Calculated properties

formula, space group, case, functional, remark, result
ordered Cd0.5Zn0.5S, P3m1, biaxially strained by +2% in the (0001) plane, WC, -, "energy relative to the unstrained cell 5.634 meV/atom; mean in-plane stress, positive in tension 2.161 GPa"
half-Heusler PtTiGe, -, +2.4% axial strain along [001] at fixed cross-section, GGA-PBEsol, -, "energy relative to the unstrained cell 5.916 meV/atom; uniaxial stress, positive in tension 5.021 GPa"
K4ZnP2, R-3m, +1% biaxial strain in the (0001) plane, r²SCAN, -, "energy relative to the unstrained cell 0.900 meV/atom; mean in-plane stress, positive in tension 0.408 GPa"
AuTeI, P2_1/c, biaxially strained by +3% in the (010) plane, SevenNet-l3i5+D3(BJ) (machine-learned potential), doubtful: it relaxed to a cell whose proportions differ from the given one's by over 8%, "energy relative to the unstrained cell 4.857 meV/atom; mean in-plane stress, positive in tension 0.836 GPa"
ZrTi2CN2, P3m1, uniaxial strain ∥ [1-100]: -2%, PET-OMat-S (machine-learned potential), -, "energy relative to the unstrained cell 5.039 meV/atom; uniaxial stress, positive in tension -7.574 GPa"
ordered Hf0.5Zr0.5O2, P-4m2, biaxially strained by +2.4% in the (001) plane, r²SCAN, -, "energy relative to the unstrained cell 22.55 meV/atom; mean in-plane stress, positive in tension 13.40 GPa"
YLaGeI2, R3m, biaxially strained by +2% in the (0001) plane, PET-OMAD-S+D3(BJ) (machine-learned potential), -, "energy relative to the unstrained cell 4.388 meV/atom; mean in-plane stress, positive in tension 1.075 GPa"
scheelite-type ZrGeO4, -, uniaxial strain ∥ [001]: +0.75%, GGA-PBEsol, -, "energy relative to the unstrained cell 0.376 meV/atom; uniaxial stress, positive in tension 1.891 GPa"
BiInAu4, R3, uniaxial strain ∥ [0001]: +3%, GGA-PBEsol, doubtful, energy relative to the unstrained cell 2.126 meV/atom
ordered Ge1.5Si1.5N4, Pm, uniaxial strain ∥ [001]: +1%, MACE-MPA-0 (machine-learned potential), -, "energy relative to the unstrained cell 0.898 meV/atom; uniaxial stress, positive in tension 2.485 GPa"
In5CuSe8, P-42m, "(001) plane strained biaxially by +2%, remaining dimensions unchanged", GGA-PBEsol, -, "energy relative to the unstrained cell 3.855 meV/atom; mean in-plane stress, positive in tension 1.320 GPa"
half-Heusler BiPtY, -, uniaxial strain ∥ [111]: -2%, optB88-vdW, -, "energy relative to the unstrained cell 3.334 meV/atom; uniaxial stress, positive in tension -2.169 GPa"